DFT results

At the HSE06 on r²SCAN geometries level, a Zn atom (bonded to 5 O; to 4 O without the defect; 3.70 Å from the defect) at interstitial H (charge -1; as H on metal; nearest metals In at 1.9 Å, Zn at 2.1 Å, Ga at 2.1 Å, Zn at 2.3 Å and In at 3.1 Å) in a-InGaZnO4 (remark: such values missed their lab check; a learned potential made the glass; usually not the lowest form at this charge) shows a ⁶⁷Zn NQCC (C_Q) of -24.1 MHz.